In$_{6}$P$_{2}$Sb$_{3}$As (space group Pmm2, No. 25) was studied in GGA-PBEsol, where its alloy formation enthalpy from the Pmm2 parent compounds In$_{3}$PAs$_{2}$ and In$_{3}$PSb$_{2}$ equals 13.67 meV atom⁻¹.